Computed values

tetragonal Zr2CN in P4/mmm, tetragonal by r2SCAN+rVV10 (remark: doubtful: it includes the strain energy of another functional's geometry) => enthalpy of mixing ΔH_mix from the Fm-3m end members ZrC and ZrN -54.12 meV per atom